crystal, symmetry, case, method, remark, result
Ir2Si, "Pnma, #62", -, AM05, -, DOS near EF (about ±0.4 eV) 0.490 states/eV per atom
Nb2W2S3Se5, "Pm, #6", "neutral missing Se atom (site 3 of 5), 24-atom cell", r2SCAN+D3(BJ), -, DOS near EF (about ±0.4 eV) 0.385 states/eV per atom
Zr3SnN, "Cmcm, #63", "substitutional Ge impurity at the Sn site, 1 in 6", DFT-HSE06, -, DOS near EF (about ±0.4 eV) 0.366 states/eV per atom
MnFe4Co3, "R-3m, #166", "neutral missing Co atom, 32-atom cell", AM05, -, DOS near EF (about ±0.4 eV) 0.833 states/eV per atom; spin polarization ratio near the Fermi energy 13.09 %; total spin moment per cell 69.73 Bohr magnetons; max. atomic spin moment ms 2.817 Bohr magnetons
ZrMn4In, "F-43m, #216", "substitutional Nb impurity at the Zr site, 1 in 4", DFT-PBEsol, -, DOS near EF (about ±0.4 eV) 1.238 states/eV per atom; spin polarization ratio near the Fermi energy 30.82 %; total spin moment per cell 9.709 Bohr magnetons; max. atomic spin moment ms 0.800 Bohr magnetons
Pt5P2, C2/c, "Ni substituting for Pt (site 3 of 3), 10% Ni", DFT-r2SCAN, -, DOS near EF (about ±0.4 eV) 0.430 states/eV per atom
LaIrGe2Si, "I4mm, #107", -, r2SCAN+D3(BJ), -, DOS near EF (about ±0.4 eV) 0.298 states/eV per atom
β-Mn-type Mo3Al2C, -, "substitutional Cd impurity at the Al site, 1 in 8", DFT-PBEsol, -, DOS near EF (about ±0.4 eV) 0.633 states/eV per atom
Zr4CuN2, P21/m, "W substituting for Zr (16-fold site), 1 in 16", vdW-DF, -, DOS near EF (about ±0.4 eV) 0.468 states/eV per atom
V2NbMoS8, "Imm2, #44", -, DFT-PBEsol, -, DOS near EF (about ±0.4 eV) 0.463 states/eV per atom; spin polarization ratio near the Fermi energy -18.49 %; max. atomic spin moment ms 1.071 Bohr magnetons
IrCo5Al2, "Amm2, #38", "neutral Al on the Co site (site 1 of 3), 32-atom cell", DFT-PBEsol, -, DOS near EF (about ±0.4 eV) 1.243 states/eV per atom; spin polarization ratio near the Fermi energy -55.95 %; total spin moment per cell 24.31 Bohr magnetons; max. atomic spin moment ms 1.411 Bohr magnetons
MgZrPtAg, "F-43m, #216", "substitutional Ti impurity at the Zr site, 1 in 8", r2SCAN+SOC, -, DOS near EF (about ±0.4 eV) 0.603 states/eV per atom
Hf3Zr2Nb2N7, "R3m, #160", -, DFT-r2SCAN, -, DOS near EF (about ±0.4 eV) 0.335 states/eV per atom; polycrystalline shear modulus in the Voigt-Reuss-Hill approximation 164.6 GPa; polycrystalline Young's modulus (Hill) 413.1 GPa; C11 491.9 GPa; C12 155.0 GPa; C13 199.6 GPa
C15 TiCo2, -, "substitutional Cu impurity at the Ti site, 1 in 8", DFT-HSE06, -, DOS near EF (about ±0.4 eV) 0.804 states/eV per atom
CaAu7, "Fm-3m, #225", -, optB88-vdW, -, DOS near EF (about ±0.4 eV) 0.330 states/eV per atom
La3InGe, "Fmmm, #69", -, DFT-HSE06, -, DOS near EF (about ±0.4 eV) 0.649 states/eV per atom
BaCaRh2Ge2, "P4mm, #99", "neutral Ge on the Rh site, 24-atom cell", EV93, -, DOS near EF (about ±0.4 eV) 0.593 states/eV per atom
PdBiSe, "P3m1, #156", "neutral Se on the Pd site, 27-atom cell", rev-vdW-DF2, -, DOS near EF (about ±0.4 eV) 0.474 states/eV per atom
Mg13Ag2, "P-1, #2", "substitutional In impurity at the Ag site, 1 in 6", DFT-PBEsol, -, DOS near EF (about ±0.4 eV) 0.370 states/eV per atom
IrSn2, "Fm-3m, #225", -, vdW-DF3-opt1, -, DOS near EF (about ±0.4 eV) 0.440 states/eV per atom
Nb6CP2, C2/m, "V substituting for Nb (14-fold site), 1 in 18", DFT-PBEsol, -, DOS near EF (about ±0.4 eV) 0.484 states/eV per atom
Pd2Pt3Te, "C2/m, #12", -, DFT-HSE06, "doubtful: the average over energy may be far from the value at the Fermi level itself, and can even change the other way", DOS near EF (about ±0.4 eV) 0.541 states/eV per atom
Ba2ZnGa4Ge3, "P-4m2, #115", "neutral missing Ba atom, 30-atom cell", HISS, -, DOS near EF (about ±0.4 eV) 0.256 states/eV per atom
Sc2PdCu2, "P4/mbm, #127", -, SG4, -, DOS near EF (about ±0.4 eV) 0.787 states/eV per atom
MgSc2ZrO, "P2/m, #10", -, DFT-PBEsol, -, DOS near EF (about ±0.4 eV) 0.637 states/eV per atom
YSc3Cu4, P4/mmm, "neutral Y-on-Sc antisite (site 1 of 3), 32-atom cell", DFT-r2SCAN, -, DOS near EF (about ±0.4 eV) 0.674 states/eV per atom
Co4Ni3Pt2Cu, Cm, -, DFT-r2SCAN, -, DOS near EF (about ±0.4 eV) 0.911 states/eV per atom; spin polarization ratio near the Fermi energy -65.91 %; max. atomic spin moment ms 2.085 Bohr magnetons; enthalpy of mixing ΔH_mix from the Cm end members Co4Ni5Cu and Co4Pt5Cu -23.86 meV per atom
La2Pt4SnSi3, "C222, #21", "substitutional Ga impurity at the Si site (5-fold site), 1 in 9", DFT-r2SCAN, -, DOS near EF (about ±0.4 eV) 0.448 states/eV per atom
Ta2AlC MAX phase, "P6_3/mmc, #194", -, DFT-PBEsol, -, DOS near EF (about ±0.4 eV) 0.308 states/eV per atom
Ta4NbWP6, Imm2, -, optPBE-vdW, -, DOS near EF (about ±0.4 eV) 0.244 states/eV per atom
Zr5RuSb3, "P6_3/mcm, #193", -, TASK, -, DOS near EF (about ±0.4 eV) 0.685 states/eV per atom
molybdenum mononitride, "P3m1, #156", "substitutional Sc impurity at the Mo site, 1 in 18", r2SCAN+SOC, -, DOS near EF (about ±0.4 eV) 0.516 states/eV per atom